crystal; space group; theory; result
Cs2NaGeCl5; Cmc21; r²SCAN+rVV10; "average Cs Bader charge 0.86 e; average Na Bader charge 0.89 e; average Ge Bader charge 1.16 e; average Cl Bader charge -0.75 e"
Nb2B; I4/mcm; r2SCAN; "average Nb Bader charge 0.71 e; average B Bader charge -1.42 e"